{"formula": "Ag2NiGaF8", "sg": "Cmmm", "xc": "HSE06", "largest spin moment on one atom [μB]": 1.696}